According to hybrid DFT (HSE06), the tetragonal Au4InSb2Sn (100) surface [I4/mmm] (8.5 Å film) has a work function of 4.37 eV.
According to r²SCAN+SOC, orthorhombic GePd5RuSi2 [Amm2] has a calculated band gap of 0.00 eV.
According to SevenNet-l3i5+D3(BJ) (machine-learned potential), tetragonal Ag4BiO4S4Sb3 [I4mm] has a formation energy of -0.67 eV per atom.
At the hybrid DFT (HSE06) level, the (11-20) surface of YCuSi [P-6m2] (12.2 Å film) shows a calculated band gap of 0.00 eV.
According to r²SCAN+D3(BJ)-ATM, substitutional vanadium on the Hf site in tetragonal hafnium(IV) oxide (1 in 16) has a net spin moment of the cell of 1 μB and a largest spin moment on one atom of 0.820 μB.
At the DFT (PBEsol) level, the tetragonal Mo4Nb (101) surface [I4/m] (8.6 Å film) shows a surface energy of 3.36 J/m².
At the optPBE-vdW level, the rhombohedral CNbTi (11-20) surface [R3m] (6.2 Å film) (remark: doubtful: it includes the strain energy of another functional's geometry) shows a surface energy of 3.06 J/m².
At the MACE-MPA-0 (machine-learned potential) level, Ga_{Pd} in cubic In7Pd3 [Im-3m] (1 in 12) shows a substitution energy of 1.45 eV.
At the DFT (r2SCAN) level, V_{F} (q = 0) (site 2 of 6) in a sheet of As2F12Mn (45-atom cell, from the pure elements) (remark: doubtful: it includes the strain energy of another functional's geometry) shows a formation energy of 4.44 eV.
According to OFR2, Ni2GaGe2 [Pmmn] has a density of states within about 0.2 eV of the Fermi level of 0.345 states/eV per atom.
According to hybrid DFT (HSE06), Al substituting for Sn in La2Ga2Sn [P4/mbm] (1 in 6) has a density of states within about 0.4 eV of the Fermi level of 0.425 states/eV per atom.
According to optB88-vdW, Sc_{Mo} (site 2 of 2) in orthorhombic Mo2S8TiW [Pmm2] (1 in 4) has a density of states within about 0.4 eV of the Fermi level of 0.291 states/eV per atom.
At the DFT (PBEsol) level, Al substituting for Ge (site 9 of 12) in SnGe12Si3 [Pm] (1 in 24) shows a substitution energy of 0.39 eV.
At the DFT (PBEsol) level, tetragonal AuPt5V4 [P4/mmm] shows an elastic constant C33 of 385.7 GPa, an elastic constant C44 of 96.77 GPa, a Poisson's ratio (Hill average) of 0.311, a longitudinal speed of sound in a polycrystal of 4.980 km/s, a transverse speed of sound in a polycrystal of 2.608 km/s and an elastic Debye temperature of 358.4 K.
At the DFT (PBEsol) level, rhombohedral CCrNNb [R3m] shows a lattice constant a of 3.059 Å, a lattice constant c of 14.39 Å, a density of 7.302 g/cm³, a mean distance to the nearest neighbour of 2.082 Å and a shortest distance between two atoms of 1.993 Å.
At the AK13 level, Mn_{Cu} in stannite-type copper zinc tin sulphide (12.5% Mn) (remark: doubtful: the moment doesn't fit the electron count, so bands are partly filled on this k-mesh) shows a net spin moment of the cell of 4.52 μB and a largest spin moment on one atom of 4.395 μB.